1. Co₂ZrEr [P4/mmm, no. 123]: PBEsol+DMFT largest paramagnetic-state d-shell local moment at long times 0.397 μB, maximum short-time (τ = 0) d-shell moment 1.469 μB, ratio of the quasiparticle effective mass to the band mass 1.673
2. PtCo₄Fe [P6/mmm, no. 191], +1.5% shear strain between [0001] and [11-20]: PBEsol+DMFT largest paramagnetic-state d-shell local moment at long times 2.384 μB, maximum short-time (τ = 0) d-shell moment 2.687 μB
3. Ta5Nb3 [P4/mmm]: PBEsol+DMFT largest paramagnetic-state d-shell local moment at long times 0.162 μB, maximum short-time (τ = 0) d-shell moment 1.736 μB, ratio of the quasiparticle effective mass to the band mass 1.048
4. L21 GaFe₂Ti: PBEsol+DMFT largest paramagnetic-state d-shell local moment at long times 0.590 μB, maximum short-time (τ = 0) d-shell moment 1.850 μB, ratio of the quasiparticle effective mass to the band mass 1.718
5. TiCo8 [I4/mmm]: PBEsol+DMFT largest paramagnetic-state d-shell local moment at long times 0.569 μB, maximum short-time (τ = 0) d-shell moment 1.609 μB, ratio of the quasiparticle effective mass to the band mass 1.880
6. FeMoHf [Imma, no. 74]: PBEsol+DMFT largest paramagnetic-state d-shell local moment at long times 0.402 μB, maximum short-time (τ = 0) d-shell moment 1.857 μB, ratio of the quasiparticle effective mass to the band mass 1.351
7. FeCo₂Si [Fm3̄m, no. 225], +3% uniaxial strain along [111]: PBEsol+DMFT largest paramagnetic-state d-shell local moment at long times 2.499 μB, maximum short-time (τ = 0) d-shell moment 2.709 μB
8. ordered Ti₀.₅Zr₀.₅N [P6̄m2, no. 187]: PBEsol+DMFT largest paramagnetic-state d-shell local moment at long times 0.062 μB, maximum short-time (τ = 0) d-shell moment 1.392 μB, ratio of the quasiparticle effective mass to the band mass 1.083
9. CoP₂O₆ [P3̄1m, no. 162], on the lattice of CoAs2O6: PBEsol+DMFT largest paramagnetic-state d-shell local moment at long times 2.949 μB, maximum short-time (τ = 0) d-shell moment 2.959 μB
10. Ti3VC2P2 [P-3m1], +1.2% uniaxial strain along [0001]: PBEsol+DMFT largest paramagnetic-state d-shell local moment at long times 0.155 μB, maximum short-time (τ = 0) d-shell moment 1.786 μB, ratio of the quasiparticle effective mass to the band mass 1.128
11. WV₂ZrN₂ [Pmma, no. 51]: PBEsol+DMFT largest paramagnetic-state d-shell local moment at long times 0.243 μB, maximum short-time (τ = 0) d-shell moment 1.842 μB, ratio of the quasiparticle effective mass to the band mass 1.228
12. RhAuMnHf [F4̄3m, no. 216]: PBEsol+DMFT largest paramagnetic-state d-shell local moment at long times 3.856 μB, maximum short-time (τ = 0) d-shell moment 3.955 μB
13. Fe4MnAl2 [R-3m], at 2 GPa: PBEsol+DMFT largest paramagnetic-state d-shell local moment at long times 1.720 μB, maximum short-time (τ = 0) d-shell moment 2.491 μB
14. VNbTi₂O₈ [P2/m, no. 10], +1% biaxial strain in the (001) plane: PBEsol+DMFT largest paramagnetic-state d-shell local moment at long times 1.915 μB, maximum short-time (τ = 0) d-shell moment 2.154 μB
15. Fe₂Ca₂N₃ [C2/m, no. 12], -2.4% uniaxial strain along [010]: PBEsol+DMFT largest paramagnetic-state d-shell local moment at long times 1.025 μB, maximum short-time (τ = 0) d-shell moment 2.171 μB, ratio of the quasiparticle effective mass to the band mass 2.128
16. MnCs₂F₆ [P3̄m1, no. 164], +2% biaxial strain in the (0001) plane: PBEsol+DMFT largest paramagnetic-state d-shell local moment at long times 2.967 μB, maximum short-time (τ = 0) d-shell moment 3.119 μB